SrCu2S2 (I4/mmm) by r2SCAN -> density of states effective mass for electrons 0.55 m_0, CB effective density of states at 300 K 1e+19 cm⁻³, CB1–CB2 separation 0.23 eV, hole effective mass 2.3 m_0, valence band DOS mass 5.6 m_0, effective density of states at the valence band edge at 300 K 3.3e+20 cm⁻³
B2 ScAg (Pm-3m) by r2SCAN -> real part of the dielectric function at 633 nm -1.9, absorptive part ε_2 of the complex permittivity for 633 nm light 6.1
cubic HfSrNaSbO6 (F-43m) by r2SCAN -> density of states effective mass for electrons 0.39 m_0, CB effective density of states at 300 K 6.1e+18 cm⁻³, CB1–CB2 separation 1.19 eV, hole effective mass 2.0 m_0, valence band DOS mass 7.6 m_0, effective density of states at the valence band edge at 300 K 5.3e+20 cm⁻³
SrNi2V2O8 (R-3) by r2SCAN+U -> stiffness matrix element C11 187 GPa, stiffness matrix element C12 86.5 GPa, stiffness matrix element C13 53.4 GPa, stiffness matrix element C33 85.9 GPa, stiffness matrix element C44 48.6 GPa, stiffness matrix element C14 -4.7 GPa